Calculated properties

At the transition-state theory on optB88-vdW//r2SCAN+rVV10 (no better than guessing on published processes) level, the initial uptake of HfCl4 after the inhibitor benzaldehyde (100 Pa; a layer with a one-molecule gap in each cell wherever it stays) on adsorbate-free W(110) against non-crystalline Si<sub>3</sub>N<sub>4</sub> with 4.3 NH<sub>2</sub> and 4.3 NH per square nanometre (under 10 Pa of precursor) (remark: r2SCAN+rVV10 missed its lab check on sticking probabilities; first steps on ideal surfaces, not a film's selectivity; one patch of a glass that a learned potential made; the slab has a lower form; this approach missed its lab check on selectivity; uptake on Si3N4 may be too high; uptake on W(110) may be too high) shows a log10[uptake rate on W(110) / uptake rate on Si<sub>3</sub>N<sub>4</sub>] at 150 °C of 0.0, a log10[uptake rate on W(110) / uptake rate on Si<sub>3</sub>N<sub>4</sub>] at 250 °C of 0.0 and a log10[uptake rate on W(110) / uptake rate on Si<sub>3</sub>N<sub>4</sub>] at 350 °C of 0.0.